Compound	Symmetry	System	Functional	Remark	Formation enthalpy [eV]
AuCs₄Br₃	Cmmm	neutral Au-on-Br antisite defect (site 2 of 2), 32-atom supercell, referenced to the pure elements	hybrid DFT (HSE06)	-	3.45
YSb4Te7	P-3m1	neutral Sb interstitial, 36-atom cell, from the pure elements	r²SCAN+D3(BJ)	-	0.58
Sb4STe5	-	neutral Sb vacancy (site 3 of 4) in a sheet, 20-atom cell, from the pure elements	BLYP	doubtful: it includes the strain energy of another functional's geometry	1.34
Zn₈SeTe₇	Cm	neutral vacancy on the Zn sublattice (site 4 of 6), 32-atom supercell, referenced to the pure elements	rev-vdW-DF2	doubtful: it includes the strain energy of another functional's geometry	1.91